Calculated properties

O atom loss from gaseous YO(OH) to form Y(OH) by ωB97M-V//ωB97X-D3(BJ) (remark: not checked against measurements) → BDE(0 K) 6.00 eV
w-AlN with 6.25% Zr and 2.08% compensating vacancies on the cation sublattice, (0001) film, biaxial strain ε = -3%, one Al44Zr3N48 quasirandom cell, no domain walls by DFT-r2SCAN (remark: the same calculation in r2SCAN+rVV10 missed its lab check) → d33,f (clamped film, out-of-plane) 4.96 pm/V
the aqueous conversion of [SiO(C3H4O3)(OH)2]²⁻ (tetrahedral, singlet, ligand bound by 1 alcohol O) to [Si(C3H4O3)(OH)4]²⁻ (trigonal bipyramidal, singlet, ligand bound by 1 alcohol O), balanced by liquid water; ligand, in any protonation state: L-lactate by ωB97M-V/SMD//B3LYP-D4 with 12 explicit outer waters and a learned potential's vibrations (remark: not checked against measurements; unsure by about 10 kJ/mol) → standard Gibbs energy change (ΔG°, 25 °C) 27.0 kJ/mol
*SiCl3N(C(CH3)(NCH3))(CH3) → *Me-amd + *SiCl3 on NiSi(111) (Ni/Si-term.), Me-amd: N,N'-dimethylacetamidinate by harmonic transition-state theory on r²SCAN+rVV10//rev-vdW-DF2 (remark: the same calculation in rev-vdW-DF2 missed its lab check on barriers; a lower, chelated state may have been missed; only an estimate, as no saddle converged) → log10(kf/s⁻¹) at 200 °C 5.1, log10(kf/s⁻¹) at 300 °C 6.6, log10(kf/s⁻¹) at 400 °C 7.7
Zr on W's site in free-standing monolayer 2H-WTe2 by DFT-HSE06 (remark: not checked against measurements) → formation energy of the neutral defect relative to bulk hcp Zr and bulk bcc W -1.61 eV
amorphous In-Ga-Zn oxide (In:Ga:Zn = 2:2:1), Zn atom (bonded to 4 O; to 5 O without the defect; 2.48 Å from the defect) at interstitial H (charge -1; as H on metal; nearest metals Ga at 1.6 Å, Ga at 2.4 Å, Zn at 2.5 Å, Zn at 3.0 Å and In at 3.5 Å) by LAK on r²SCAN geometries (remark: such values missed their lab check; a learned potential made the glass; usually not the lowest form at this charge; includes a lasting rearrangement of the glass) → QCC C_Q for Zn-67 -30.2 MHz
N(CH3)2 transfer from Al(N(CH3)2)3Cl* to the Al/Sc-terminated Al3Sc(111) surface to give Al(N(CH3)2)2Cl* and N(CH3)2* by rev-vdW-DF2 (remark: this method puts whole depositions too far uphill) → ΔE of reaction with adsorbates at infinite separation -0.04 eV
gas-phase reaction CoCp(cod) + NH3 → Co(NH2)(cod) + CpH, cod: 1,5-cyclooctadiene by transition-state theory on ωB97M(2)//PBE0-D3(BJ) (remark: not checked against measurements; the saddle lies below the separated products; far from the other functionals; a ground state's spin is unsure; the products need a change of spin; the barrier from the reactants' complex may be much higher) → log10 of the effective first-order rate constant in s⁻¹ for 100 Pa of coreactant at 200 °C -29.4, log10 of the effective first-order rate constant in s⁻¹ for 100 Pa of coreactant at 300 °C -22.5, log10 of the effective first-order rate constant in s⁻¹ for 100 Pa of coreactant at 400 °C -18.3
amorphous indium gallium zinc oxide with an atomic ratio of In:Ga:Zn = 1:1:2, O atom (bonded to 3 Zn; 2.76 Å from the defect) at interstitial H (charge +1; as a hydroxyl; nearest metals Zn at 2.3 Å, In at 2.5 Å, Zn at 2.6 Å, In at 2.7 Å and Zn at 3.2 Å) by LAK on r²SCAN geometries (remark: such values missed their lab check; a learned potential made the glass) → ¹⁷O C_Q 3.72 MHz
Hf0.5Zr0.5O2 in the monoclinic P21/c phase with cation-site fractions of 12.5% Al and 6.25% Ce and a compensating O-site vacancy fraction of 3.12%, unstressed, disorder represented by a single Hf13Zr13Al4Ce2O62 quasirandom cell by DFT-PBEsol (remark: not checked against measurements) → ΔE relative to the polar Pca2_1 phase -48.9 meV per formula unit
osmium monosilicide (space group Pm-3m, No. 221), random distribution of osmium vacancies, Os-site fraction 12%, overall site fraction 6.1/100, no phonons, direction-averaged by PBEsol + Kubo-Greenwood (remark: not checked against measurements; spin-orbit coupling, which is left out, would probably raise it) → residual (zero-temperature) resistivity 35.4 uOhm cm, residual resistivity per unit defect concentration 5.8 μΩ cm per % of sites
amorphous indium gallium zinc oxide with an atomic ratio of In:Ga:Zn = 1:2:1, O atom (bonded to 2 In and 1 Ga; 2.39 Å from the defect) at interstitial H (charge -1; as a hydroxyl; nearest metals Ga at 2.4 Å, In at 2.5 Å, Ga at 3.0 Å, In at 3.3 Å and Ga at 3.3 Å) by DFT-r2SCAN (remark: not checked against measurements; a learned potential made the glass; metals trap two of the electrons, and in HSE06 such forms are almost never as stable as charge +1; includes a lasting rearrangement of the glass; without the cell's charged background, about 0.2 eV higher per unit of positive charge; with the core hole its sign may differ) → initial-state O 1s core-level shift (CLS) from the mean O binding energy in the defect-free film -0.73 eV, initial-state contribution to the O 1s binding energy shift, referenced to the same atom with no defect present -0.36 eV
amorphous indium gallium zinc oxide with an atomic ratio of In:Ga:Zn = 1:3:6, O atom (bonded to 2 Ga and 1 Zn at 1.79 to 2.34 Å), defect-free quenched configuration #2 by DFT-r2SCAN (remark: such values missed their lab check; a learned potential made the glass) → ¹⁷O C_Q 4.74 MHz, EFG asymmetry parameter η 0.87
isolated system of one neutral zinc atom and one neutral cadmium atom, energetically most favorable electronic state identified by scalar-relativistic r²SCAN → energy of the next electron configuration found above the lowest at 1.5 Å separation 0.13 eV, energy of the next electron configuration found above the lowest at 1.6 Å separation 0.37 eV, energy of the next electron configuration found above the lowest at 1.8 Å separation 0.77 eV
a-InGaZnO4 (cooling rate 270 K/ps), Zn atom (with a share of the trapped electrons; neighbours O at 1.91 and 1.93 Å; nearest metal In at 2.61 Å; 1.48 Å from the defect) at an O vacancy holding one H (charge -1; as H on metal; the missing O was bonded to 2 In and 1 Ga; nearest metals Zn at 1.5 Å, In at 1.9 Å, Zn at 2.1 Å, Zn at 2.6 Å and Ga at 3.0 Å) by LAK on r²SCAN geometries (remark: such values missed their lab check; a learned potential made the glass; metals trap two of the electrons, and in HSE06 such forms are almost never as stable as charge +1; includes a lasting rearrangement of the glass) → QCC C_Q for Zn-67 44.3 MHz, EFG asymmetry parameter η 0.24
the reaction CH3C(O)NCH2* + O* → CH3C(O)NCH* + OH* on Co(0001) by harmonic transition-state theory on rev-vdW-DF2 (remark: this method missed its lab check on barriers) → log10 of the forward rate constant in s⁻¹ at 200 °C, per site at unit coverages 2.8, log10 of the forward rate constant in s⁻¹ at 300 °C, per site at unit coverages 4.6, log10 of the forward rate constant in s⁻¹ at 400 °C, per site at unit coverages 5.9, log₁₀(k_−1/s⁻¹), reverse step, per site with θ = 1 for each reacting adsorbate, T = 300 °C 6.0
magnesium-doped ZrO2 in the polar Pca2_1 phase, Mg on 3.12% of cation sites with compensating V_O on 1.56% of O sites, (111) film, biaxial strain ε = +3%, one quasi-random cation arrangement in a Zr31MgO63 cell by DFT (LDA) (remark: not checked against measurements; the polar phase is strongly distorted) → lattice constant a 5.228 Å, unit-cell parameter b 5.088 Å, lattice constant c 5.079 Å
alpha-quartz silicon(IV) oxide, Na_i–B_Si complex, charge +1, C1 symmetry, local vibrational mode: the 4th highest of 4, in a phonon gap by DFT-r2SCAN (remark: may lie within the host's longitudinal optical band) → modal KE fraction (nearby Si, 3rd highest value of 3) 0.07, squared amplitude of the normalized mass-weighted eigenvector on an O atom close to the defect 0.03
otherwise H-terminated GaN(0001) with one Si atom substituted at the nearest equivalent top-layer site not bonded to the reaction site, reaction NH2* + H* → NH3(g) (recombinative desorption) at two neighbouring top atoms (Ga-NH2 and Ga-H), fractional H surface coverage 0.75, slab supercell with 1.05 nm² surface area per side by transition-state theory on r²SCAN+rVV10 (remark: this method missed its lab check on barriers; a higher saddle may lie on the way; the products lie above the transition state; the surface rearranged as it relaxed) → log10 k (k in s⁻¹) at 700 °C 4.9, log10 k (k in s⁻¹) at 900 °C 6.5, log10 k (k in s⁻¹) at 1100 °C 7.6
Ga/V co-substituted rutile TiO2 (1 Ga and 1 V per 8 f.u., each replacing one Ti), space group P1, lowest-energy configuration sampled, fully relaxed at zero pressure, a ≤ b in the parent rutile frame by DFT-PBEsol (remark: not checked against measurements; undoped rutile TiO2 comes out much too soft; includes local shifts around the defects) → average polar displacement of Ti along a 0.023 Å, polar displacement parallel to b averaged over titanium sites 0.015 Å, c component of the average Ti polar displacement 0.032 Å
w-ZnO with 2.08% Hf and 2.08% compensating vacancies on the cation sublattice, single-domain, fully relaxed Zn46HfO48 supercell, one special quasi-random structure by r²SCAN+rVV10 (remark: this method missed its lab check) → piezoelectric tensor component d33 17.0 pm/V, piezoelectric tensor component d31 -7.3 pm/V, piezoelectric tensor component d15 -13.8 pm/V, d33,f piezo coefficient of a clamped thin film (c-axis direction) 8.54 pm/V
initially bare TiN(100), after adsorbing 8.4 Br per nm², reaction HBr(g) → Br(surface) + 1/2 H2(g), 0.71 nm² cell by RPBE//r²SCAN+rVV10 (remark: not checked against measurements) → ΔEr averaged over coverage from 0 to this value -0.64 eV
F diffusion along the Σ3 (112)[1-10] symmetric tilt grain boundary in bcc W by DFT-PBEsol (remark: the same calculation in r2SCAN missed its lab check) → energy penalty for substitutional occupancy by F relative to its most stable state there 0.00 eV, relative energy of interstitial F, referenced to the most stable F state there 0.27 eV
interfacial nitrogen interstitial in coincidence-matched tetragonal WSi2(110)/3C-SiC(111) with the SiC slab terminated by Si, A = 0.71 nm² per solute, coincidence lattice of 4:9 surface meshes, azimuthal rotation 0.2°, SiC strained by -1.7% and -2.5% by DFT-r2SCAN (remark: not checked against measurements; an idealized interface, with no sites tried inside the SiC) → segregation energy at the most stable site, relative to an interstitial site in bulk WSi2 (negative = favourable) -4.23 eV
C14 HfOs2, geometry optimized at the r²SCAN level by r²SCAN + SOC → mean Fermi velocity vF 2.53 ×10⁵ m/s
gas-phase reaction Cu(OEt) → Cu(OH) + C2H4 by transition-state theory on PBE0-D3(BJ) (remark: not checked against measurements) → log10(k∞/s⁻¹) at 200 °C -9.7, log10(k∞/s⁻¹) at 300 °C -5.7, log10(k∞/s⁻¹) at 400 °C -2.9
gas-phase reaction ReCp(CO)2(NH3) → ReCp(CO)(NH3) + CO by a collision-limit estimate on ωB97M-V//PBE0-D3(BJ) (remark: not checked against measurements) → upper bound on log10(k∞/s⁻¹) at 200 °C -10.2, upper bound on log10(k∞/s⁻¹) at 300 °C -5.2, upper bound on log10(k∞/s⁻¹) at 400 °C -1.7
MoOCl4 adsorbed on the clean anatase TiO2(101) surface, not dissociated, surface concentration 0.86E14 cm-2 by r²SCAN+rVV10 (remark: partly dissociated, with a bond stretched by over 18%; at best metastable, as a reacted form is lower in r2SCAN+rVV10) → q_ads (Bader, net) -0.18 e, E_vac(after adsorption) − E_vac(before adsorption) 0.52 eV
orthorhombic Pbcn HfO2, coherent with the (011) plane of the polar phase at +1% biaxial strain, in its own most stable orientation by HSE06 on r²SCAN+rVV10 geometries (remark: not checked against measurements) → energy relative to the polar orthorhombic Pca2_1 film 72.4 meV per formula unit
the reaction CH3NH* → CH3* + NH* on Si-terminated NbSi2(10-12) by r²SCAN+rVV10//rev-vdW-DF2 (remark: the same calculation in rev-vdW-DF2 missed its lab check; the surface itself rearranges) → Ea from the adsorbed reactant 2.40 eV
ferroelectric lithium metaniobate, point defect Mg_Li by DFT-HSE06 (remark: the host's gap is unsure; this method missed its lab check) → charge-state transition level (+1/0) referenced to the VBM 4.72 eV, charge-state transition level (+1/0) under the CBM 0.51 eV
amorphous Ga2O3, O atom (bonded to 3 Ga at 1.83 to 1.99 Å) (the highest in coupling of 3 such), defect-free, quenched sample 2 by HSE06 on r²SCAN geometries (remark: such values missed their lab check; a learned potential made the glass) → ¹⁷O C_Q 7.11 MHz